DFT results

Crystal  Symmetry  Case  Functional  Result
Al$_{2}$Si$_{2}$O$_{7}$  C2/c  -  r2SCAN+rVV10  modulus of rigidity (G) 88 GPa; elastic modulus 221 GPa
Li2PdBr4  C2/m  -  r2SCAN+rVV10  modulus of rigidity (G) 13 GPa; elastic modulus 32 GPa
Sb4Te2S  R-3m  neutral S vacancy, S-rich  r2SCAN+rVV10  formation energy 1.88 eV
CuHgSe2  I-42d  -  r2SCAN+rVV10  K$_{0}$ 65 GPa